Computed values

crystal & symmetry & system & method & remark & surface energy [J/m2] \\
\hline
Ga3Rh4Sc(10-10) surface & R-3m, No. 166 & thickness t = 6.2 Å & r2SCAN+SOC & doubtful: it includes the strain energy of another functional's geometry & 1.9 \\
AuPt2Hf(110) surface & P4/mmm, No. 123 & thickness t = 9.7 Å & HSE06 & doubtful: it includes the strain energy of another functional's geometry & 1.4 \\
Au2GeBi2(001) surface & P-1, No. 2 & thickness t = 9.0 Å & HSE12s & doubtful: it includes the strain energy of another functional's geometry & 0.4 \\
Rh3Ga & Pmmn & (100) surface, 6.6 Å film & r²SCAN & - & 1.7 \\
Cd3Mg2S4Te(11-20) surface & R3m, No. 160 & thickness t = 6.3 Å & r²SCAN & - & 0.5 \\
Pt4BaSi4(001) surface & I4/m, No. 87 & thickness t = 6.9 Å & r²SCAN & - & 1.1 \\
Ga2I3 & P21/c & (110) surface, 10.2 Å film & PBEsol & doubtful: a missing or small moment may come from starting with too little spin, or none & 0.2 \\
NiRu4(010) surface & Immm, No. 71 & thickness t = 5.5 Å & optB86b-vdW & doubtful: it includes the strain energy of another functional's geometry & 3.4 \\